First-principles data

r2SCAN+rVV10 run on Ag1 In1 Se1 Te1 (I2_12_12_1), (1 1 0) surface, top layer AgInTe2, then AgInSe2, from the bulk band edges finished: electron affinity χ = 4.93 eV
HSE06 run on Gd1 P5 (P2_1/m), (1 0 -1) surface, top layer P, then GdP2, from the bulk band edges finished: electron affinity χ = 4.51 eV